DFT results

Compound & Symmetry & Case & Functional & Remark & Result \\
\hline
amorphous gallium-zinc oxide (1:2 Ga:Zn) & - & O atom (bonded to 2 Ga and 2 Zn; 3.38 Å from the defect) at an O vacancy (charge 0; the missing O was bonded to 2 Ga and 2 Zn; nearest metals Ga at 1.6 Å, Ga at 1.7 Å, Zn at 2.6 Å, Zn at 2.8 Å and Zn at 3.3 Å) & r²SCAN & not checked against measurements; a learned potential made the glass; includes a lasting rearrangement of the glass; with the core hole its sign may differ & initial-state O 1s binding-energy shift (relative to its element's mean in the defect-free film) 0.38 eV; initial-state O 1s binding-energy shift (relative to the same atom without the defect) -0.49 eV \\
gaseous Ir(C5Me5)(C2H4)2 & - & name: bis(ethylene)(pentamethylcyclopentadienyl)iridium & r2SCAN-D4//ωB97X-D3(BJ) & not checked against measurements; more diffuse functions might bind the anion more; the ion is at best metastable & anion vertical detachment energy 0.25 eV \\
Cu$_2$O(100) with 5.6 bridging OH/nm² (model of native copper oxide) & - & reaction O-H* + MoCp2H2 → O-MoH2(C5H5)* + CpH (with that O pulled off the surface; MoCp2H2 = bis(cyclopentadienyl)dihydridomolybdenum), 1.43 nm² cell, gas at 10 Pa & transition-state theory on optB88-vdW//r2SCAN+rVV10 & r2SCAN+rVV10 missed its lab check on sticking probabilities; other bonds change too; with estimated vibrations & log10 of the reverse rate constant in s⁻¹ (250 °C) 3.8 \\
cleavage of chlorine from surface-bound AlCl4, with AlCl3 and Cl both staying adsorbed, on θ-CuAl2(001) terminated by aluminum & - & - & optB88-vdW//rev-vdW-DF2 & the same calculation in rev-vdW-DF2 missed its lab check & activation barrier from the adsorbed reactant 0.22 eV \\
transfer of one hydrogen atom from CH$_3$OH* to the surface, leaving CH$_3$O*, on Ru(0001) initially covered with 1.3 EtCp groups/nm² & - & 1.59 nm² cell & harmonic transition-state theory on r2SCAN+rVV10//rev-vdW-DF2 & the same calculation in rev-vdW-DF2 missed its lab check on clean surfaces' barriers; any barrier to entering the layer is left out & log10 of the reaction probability per collision from the gas (300 °C, if the layer doesn't block it) -0.4 \\
cluster of 2 W atoms on the 2×1-reconstructed Si(100) surface with one H adsorbed on each dimer atom & - & lowest form found, including any reaction with the surface & r2SCAN+rVV10 & this method missed its lab check; it reacts with the surface, and a lower structure may well be missing & energy per atom relative to the bulk metal 3.08 eV; binding energy per atom against free atoms (positive if bound) 5.27 eV \\
ion-pair process e⁻ + GeH$_2$(CO) → [GeH$_2$]⁻ + [CO]⁺ + e⁻ (gas phase) & - & - & r2SCAN-D4//ωB97X-D3(BJ) & not checked against measurements & thermochemical threshold energy at 0 K 13.59 eV \\
tetragonal (P42/nmc) ZrO2 with Y on 6.25% of the cation sites and compensating vacancies on 1.56% of the O sites & - & clamped to the polar phase's (001) plane at +1% biaxial strain, in its own lowest orientation, one quasi-random Zr30Y2O63 cell & HSE06 on r2SCAN+rVV10 geometries & not checked against measurements & calculated band gap (counting any defect levels) 5.51 eV \\
gaseous HNEt2 & - & name: diethylamine & binary-encounter-Bethe (BEB) theory on Hartree-Fock orbitals with an ωB97M-V threshold & not checked against measurements & electron energy at the peak of the ionization cross section 76 eV \\
N in place of one Al atom 2.9 Å below the Al-terminated NiAl(100) surface & - & N relaxes off the site & rev-vdW-DF2 & this method missed its lab check on pure metals; run without spin, though it may be magnetic; a host atom moved far off its site; metastable, as a structure with a displaced host atom lies lower; reference state: run without spin, though it may be magnetic & segregation energy (from the like site 5.7 Å deep, negative if this site is favored) -1.27 eV \\
H-covered In0.5Ga0.5P(001)-2×2 & - & reaction GaCH3(g) + H* → GaH(CH3)* (insertion in a surface bond) at a surface P atom, one H on each dimer, 1.28 nm² cell & r2SCAN+rVV10 & one random arrangement of the alloy & zero-point correction to the activation barrier (from the adsorbed state) -0.08 eV; zero-point correction to the transition-state energy (relative to the separated reactants) -0.03 eV; zero-point correction to the adsorption energy before reaction 0.05 eV; zero-point correction to the reaction energy (from the separated reactants to the product) 0.05 eV \\
the gas-phase dissociative electron attachment e⁻ + TiCl2(OtBu) → TiCl(OtBu) + Cl⁻ & - & - & ωB97M-V//ωB97X-D3(BJ) & not checked against measurements & thermochemical threshold energy at 0 K 1.13 eV \\
tetragonal PbTiO3 & P4mm & Hf on Pb's site & HSE06 & - & emission width at 300 K (hole capture at charge +1) 0.65 eV \\
aqueous [Ru(NO$_3$)(OH)(H$_2$O)$_4$] complex & - & octahedral, singlet, ligand bound by 1 O; ligand, in any protonation state: nitrate & ωB97M-V/SMD//B3LYP-D4 with 12 explicit outer waters & - & total intrinsic atomic orbital charge on the outer waters 0.05 e \\
the hcp Ru(0001) / 4 atomic planes of bcc Ta(110) / fcc Rh(111) junction & - & listed from the bottom up, matched at 11:9:11 surface cells, strained by up to 0.3%, each crystal's close-packed rows turned from the last one's by 5° then 5° & PBEsol + Landauer transport & the same calculation in r2SCAN missed its lab check on sharp joins of pure metals; an idealized interface & specific resistance 1.60 fΩ m²; mean electron reflection probability (incident from the lower Ru) 72.1 %; mean electron reflection probability (incident from the upper Rh) 78.5 %; Landauer conductance per area 0.4700 ×10¹⁵ S/m² \\
B19 AuCd & Pmma, #51 & - & PBEsol & not checked against measurements & Fermi surface area summed over both spins 33.9 Å⁻²; mean Fermi velocity 14.3 ×10⁵ m/s; density of states at the Fermi level 0.274 states/(eV atom) \\
gas-phase F-loss channel [(COF)$_2$]⁺ → [OCFCO]⁺ + F & - & parent molecule: oxalyl fluoride & ωB97M-V//ωB97X-D3(BJ) & not checked against measurements & dissociation energy at 0 K 1.70 eV \\
clean W(110) & - & reaction HfCpCl3 → Hf(C5H5)Cl2* + Cl* (HfCpCl3 = trichloro(cyclopentadienyl)hafnium) at a full inhibitor layer of (dimethylamino)trimethylsilane (bound by SiMe3(NMe2) → SiC5H14N* + ½ H2; 2.0 per nm²), less one molecule per cell,, 1.48 nm² cell, gas at 10 Pa & transition-state theory on r2SCAN+rVV10 & not checked against measurements; an upper limit; with estimated vibrations & log10 of the net rate per site in s⁻¹, ignoring competing reactions (150 °C) 4.1; log10 of the net rate per site in s⁻¹, ignoring competing reactions (250 °C) 4.1; log10 of the net rate per site in s⁻¹, ignoring competing reactions (350 °C) 4.1 \\
amorphous SiO2 with 4.1 OH per nm² & - & reaction O-H* + Ta(NMe2)5 → O-Ta(NMe2)4* + HNMe2 (Ta(NMe2)5 = pentakis(dimethylamido)tantalum) at a full inhibitor layer of bis(dimethylamino)dimethylsilane (bound by SiMe2(NMe2)2 + H* → SiC4H12N* + C2H7N; 2.1 per nm²), 1.45 nm² cell, gas at 10 Pa & transition-state theory on HSE06-D3(BJ)//r2SCAN+rVV10 & not checked against measurements; an unconfirmed saddle; one patch of a glass that a learned potential made; the slab has a lower form; with estimated vibrations & Arrhenius activation energy of the reaction from the adsorbed state (250 °C) 1.50 eV; log10 of the rate constant of the reaction from the adsorbed state in s⁻¹ (250 °C) -4.5; log10 of the reverse rate constant in s⁻¹ (250 °C) 9.8; log10 of the reaction probability per collision (250 °C) -16.8 \\
the reaction CH3NH2* → CH3NH* + H* on Ru/Si-terminated CsCl-type RuSi(110) & - & - & optB88-vdW//rev-vdW-DF2 & not checked against measurements & reaction energy (each species adsorbed separately) 0.42 eV \\
hexagonal Mg$_3$Pd & P6$_3$/mmc, #194 & r2SCAN structure & HSE06 + Boltzmann transport with a constant mean free path & not checked against measurements & transverse orbital magnetoresistance Δρ/ρ (averaged over three axes, with field times mean free path at 100 T nm) 2.9 %; transverse orbital magnetoresistance Δρ/ρ (averaged over three axes, with field times mean free path at 1000 T nm) 47 %; longitudinal orbital magnetoresistance Δρ/ρ (averaged over three axes, with field times mean free path at 100 T nm) 1.6 %; longitudinal orbital magnetoresistance Δρ/ρ (averaged over three axes, with field times mean free path at 1000 T nm) 25 % \\
HfO$_2$ in the amorphous state & - & one He atom, at one cell's lowest site, centred 2.14 Å from the nearest atom of the undisturbed glass, closest contact He to O 2.25 Å, at rest & r2SCAN+rVV10 & a learned potential made the glass & harmonic wavenumber of the guest with the glass held still (highest mode) 480 cm-1; harmonic wavenumber of the guest with the glass held still (2nd highest mode) 360 cm-1; harmonic wavenumber of the guest with the glass held still (3rd highest mode) 140 cm-1 \\
Ta & Im-3m & jump of one solute Rh atom into a neighboring Ta vacancy, 2.86 Å jump with fractional vector 0.5, 0.5, 0.5 & PBEsol + a wind-force scattering model & the same calculation in r2SCAN missed its lab check; its sign is often wrong in transition metals & electron-wind coefficient K, the wind's effective charge times the resistivity (negative if pushed along the electron flow) (current along the jump) 67 μΩ cm \\
N_O in amorphous In-Ga-Zn-O (In:Ga:Zn = 3:1:1) & - & at an O site originally bonded to In at 2.03 Å, In at 2.06 Å, In at 2.09 Å, Fermi level at the conduction band minimum, against ½N2 and ½O2 & r²SCAN & a learned potential made the glass; not checked against measurements, and a related check on crystals missed; a single hole may be bound too weakly; one site in one model & formation energy (charge 0) 4.74 eV \\